First-principles data

compound  system  theory  result
gaseous HfF(OH)2  name: fluorodihydroxohafnium  ωB97M-V//ωB97X-D3(BJ)  weight of Hf-centered 6s orbitals in the relaxed anion's excess-electron orbital 51 %; weight of Hf-centered 5d orbitals in the relaxed anion's excess-electron orbital 35 %; weight of the relaxed anion's excess-electron orbital outside the span of the occupied free-atom shells 9 %; r.m.s. radius of the attached electron's orbital in the geometry-optimised anion 2.2 angstrom
gaseous Hf(OH)3  name: trihydroxohafnium  ωB97M-V//ωB97X-D3(BJ)  weight of Hf-centered 6s orbitals in the relaxed anion's excess-electron orbital 47 %; weight of Hf-centered 5d orbitals in the relaxed anion's excess-electron orbital 34 %; weight of H-centered 1s orbitals in the relaxed anion's excess-electron orbital 5 %; weight of the relaxed anion's excess-electron orbital outside the span of the occupied free-atom shells 11 %; r.m.s. radius of the attached electron's orbital in the geometry-optimised anion 2.3 angstrom
gaseous HfF3(NH3)  name: amminetrifluorohafnium  ωB97M-V//ωB97X-D3(BJ)  weight of Hf-centered 6s orbitals in the relaxed anion's excess-electron orbital 46 %; weight of Hf-centered 5d orbitals in the relaxed anion's excess-electron orbital 41 %; weight of the relaxed anion's excess-electron orbital outside the span of the occupied free-atom shells 8 %; r.m.s. radius of the attached electron's orbital in the geometry-optimised anion 2.4 angstrom